InAl4As2Sb3 [No. 8], neutral antimony antisite on the arsenic site (site 2 of 2), 30-atom cell, from the pure elements by PBEsol+D3(BJ) (remark: doubtful: it includes the strain energy of another functional's geometry) => formation energy 0.51 eV
intermetallic Zr6Mn7 [No. 166], (10-11) surface plane, 8.4 Å film by GGA-PBEsol (remark: doubtful: the cells may be in different spin or electronic states, so their differences needn't come from the stated change) => work function Φ 3.49 eV